Computed values

* ZnCrO4 (Cmcm): DFT (r2SCAN) E_f -1.77 eV atom⁻¹
* trigonal Fe3 In1 V2 (P-3m1): DFT (PBEsol) E_f -0.05 eV atom⁻¹
* cubic K1 O6 Pb1 Ta1 Tc1 (F-43m): DFT (r2SCAN) E_f -2.21 eV atom⁻¹
* LuPtIn (P-62m): DFT (r2SCAN) E_f -1.09 eV atom⁻¹
* orthorhombic B1 Co1 Mn1 (Fmmm): DFT (PBE) E_f -0.30 eV atom⁻¹
* tetragonal Co11 Th1 (I41/amd): DFT (r2SCAN) E_f -0.07 eV atom⁻¹
* monoclinic In5 Rb1 S8 (C2/m): r2SCAN+rVV10 E_f -0.91 eV atom⁻¹
* hexagonal As5 La3 Zr1 (P63/mcm): DFT (PBE) E_f -1.29 eV atom⁻¹
* tetragonal As2 Ba1 Cu2 (I4/mmm): DFT (PBE) E_f -0.53 eV atom⁻¹
* orthorhombic Be1 F3 H1 (Pnma): DFT (PBE) E_f -2.52 eV atom⁻¹
* cubic Ba2 Ca1 O6 W1 (Fm-3m): r2SCAN+U E_f -3.07 eV atom⁻¹
* rhombohedral As1 Br2 Cd1 Rb3 (R3m): DFT (r2SCAN) E_f -1.35 eV atom⁻¹